DFT results

Cd4HgS5(010) in Imm2, no. 44, film thickness 10.3 Å; GGA-PBEsol; VBM depth below vacuum: 5.81 eV
V2MoGe6 in C222; GGA-PBEsol; lowest optical-branch frequency at the BZ center (negative for an imaginary mode): 112.0 cm⁻¹
Zn3Ta2O8 in C2/c, no. 15, gold dopant on a zinc site (site 2 of 2), 1/6 substitution; SevenNet-0 (machine-learned potential); substitution energy E_sub: 3.84 eV
NiCu3(11-20) in P-6m2, no. 187, film thickness 6.2 Å; EAM (force field); surface energy per unit area: 2.39 J/m²
Ba2ZnN2 in I4/mmm, no. 139, neutral oxygen at an interstitial site, cell size N_atoms = 25; r2SCAN meta-GGA; M_tot per cell: 2 Bohr magnetons; max. atomic spin moment m_s: 0.265 Bohr magnetons
LiFePb2O6 in R3, neutral Pb-on-Fe antisite, 40-atom cell; MS0; mean density of states in a window of roughly ±0.4 eV centred on E_F: 0.107 states/eV per atom; spin polarization near the Fermi level: -32.61 %; M_tot per cell: 2.942 Bohr magnetons; max. atomic spin moment m_s: 0.998 Bohr magnetons
Cs3NaPb4 in P21/m, no. 11, tin dopant on a lead site (5-fold site), 1/16 substitution; r2SCAN+rVV10; substitution energy E_sub: -0.02 eV
K2Li2SSe in P4mm, no. 99, arsenic dopant on a sulfur site, 1/4 substitution; rMS-RPBEl; M_tot per cell: 1 Bohr magnetons; max. atomic spin moment m_s: 0.315 Bohr magnetons
VNi5 in C2/m, no. 12; SevenNet-l3i5 (machine-learned potential); polycrystalline shear modulus in the Voigt-Reuss-Hill approximation: 74.05 GPa; isotropic Young's modulus in the Voigt–Reuss–Hill (VRH) scheme: 199.9 GPa; isotropic Poisson ratio (VRH): 0.349; longitudinal wave speed c_L in a polycrystal: 6.057 km/s; polycrystalline shear wave velocity: 2.914 km/s; elastic Debye temperature θ_D: 439.5 K
ScMoO4F(110) in C2/m, no. 12, film thickness 10.5 Å; MS0; VBM depth below vacuum: 8.93 eV
RhGaSe3, neutral gallium vacancy in a sheet, cell size N_atoms = 20; TASK; VBM depth below vacuum: 5.63 eV
zircon gadolinium vanadate; r2SCAN meta-GGA; max. atomic spin moment m_s: 6.934 Bohr magnetons
RuPt(110) in P4/nmm, no. 129, film thickness 5.7 Å; GGA-PBEsol; work function: 5.32 eV
InGa2Al3P6 in P3m1, no. 156, neutral gallium vacancy (site 2 of 2), cell size N_atoms = 48; WC; max. atomic spin moment m_s: 0.208 Bohr magnetons
ZrIrP in Pnma, (100) surface, 9.7 Å film; r2SCAN+SOC; work function: 4.55 eV
CaLa2RhS4O2 in P-1, no. 2; r2SCAN meta-GGA; mean density of states in a window of roughly ±0.4 eV centred on E_F: 0.342 states/eV per atom
Ti6CuNi in P4/mmm, no. 123; PET-OMat-S (machine-learned potential); volume: 15.5 A^3/atom
Sr2PtPd3 in R-3m, no. 166, neutral platinum vacancy, 24-atom supercell, elemental reference states; GGA-PBEsol; energy of formation: 2.28 eV
NaPb2O6I in P21/c, Se substituting for O (site 1 of 3), 1 in 24; HSE06 hybrid DFT; theoretical largest gap near E_F: 3.170 eV; theoretical electronic gap between occupied and empty levels: 3.170 eV
In4Ga2P3As3 in Pm, no. 6, neutral antisite gallium on the indium sublattice (site 1 of 4), 24-atom supercell, elemental reference states; r2SCAN meta-GGA; energy of formation: -0.17 eV
ZnAlPS in R3m, no. 160; GGA-PBEsol; bulk modulus B: 81 GPa
Hf2PtSe3Te3, ultrathin sheet; HISS+SOC; VBM depth below vacuum: 5.17 eV
Pt12HfIn7 in P-6m2, no. 187, dopants on nearby sites; r2SCAN-L (remark: doubtful: it includes the strain energy of another functional's geometry); binding energy E_b of the defect pair (negative for attraction): -0.211 eV
CaOCl in C2/m; HSE06+D3; average interlayer spacing: 8.759 Å